## ZrC (zirconium(IV) carbide) (Fm-3m, no. 225), Mo impurity, chemical-potential range limited by precipitation of the pure elements or by vacancies forming spontaneously, without other compounds as competing phases
PBEsol on r²SCAN geometries results
remark: the same calculation in r2SCAN missed its lab check; this route is in doubt
equilibrium activation energy of diffusion by Zr vacancies, from its most stable site (Zr-rich): 12.41 eV
equilibrium activation energy of diffusion by Zr vacancies, from its most stable site (C-rich): 11.44 eV